Computed values

cubic zinc telluride, pair made of an Al-for-Zn substitution and an Al-for-Zn substitution (Al_Zn–Al_Zn), charge state 0, Cs symmetry by r²SCAN → aluminum–aluminum bond distance in the defect centre (cell of 64 sites, Brillouin zone sampled at one point) 2.552 angstrom, total spin moment m_spin 0 Bohr magnetons